Simulation summary

formula; space group; case; method; remark; result; observed
scheelite ZrGeO4; -; -; r²SCAN; -; "calculated density 6.00 g/cm3; decomposition energy (negative if stable) -12 meV per atom; atomisation energy per atom 6.26 eV per atom"; -
In4Ag2Sc; I4/mmm, no. 139; -; r²SCAN; -; volume 22.0 Å3/atom; -
Hf4InN3; P6_3/mmc, no. 194; -; r²SCAN; -; volume 14.1 Å3/atom; -
Sr2PrSbO6; P21/c; -; HSE; 4f levels left out; theoretical direct band gap 5.65 eV; -
ZnCu2SiTe2S2; C2, no. 5; -; HSE; -; theoretical direct band gap 1.83 eV; -
Ba2CaGe2N2; P21/m; (101) surface; r²SCAN; -; vacuum work function 2.14 eV; -
Sc2GeTe4(100) surface; C2/m, no. 12; -; r²SCAN; may be polar; γ_surf 0.51 J m⁻²; -
Al5FeMn4; P4/mmm, no. 123; -; r²SCAN+DMFT at 600 K with a fixed double counting, paramagnetic, from the conductivity under 0.5 eV; -; DMFT plasma frequency from the optical conductivity below 0.5 eV 3.91 eV; -
WO3; P2_1/c, no. 14; -; r²SCANh; -; theoretical E_g 3.07 eV; WO3 (phase not stated): band gap = 2.7 eV (indirect, approximate)
In2AsS; P4/mmm, no. 123; -; r²SCAN; -; enthalpy of formation -0.44 eV per atom; -
TiYSbO6; P312, no. 149; -; HSE; -; total magnetic moment per atom 0.00 μB/atom; -
Re3W; P-6m2, no. 187; gap: HSE06, wavelength: 193, period: 100, width: 30, height: 150; r²SCAN, with independent particles; -; "film RI at 193 nm 1.54; optical constant k of the film at 193 nm 3.14"; -